First-principles data

## Pd<sub>2</sub>Al<sub>3</sub> (P-3m1), free-standing wire, 0.98 nm across and running along [2-1-10],, 20 atoms per unit cell, composition Al<sub>12</sub>Pd<sub>8</sub>
DFT-r2SCAN results
remark: not checked against measurements
energy per atom relative to the bulk crystal at 0 K: 0.746 eV atom⁻¹
excess energy per unit nominal surface area at 0 K: 1.84 J m-2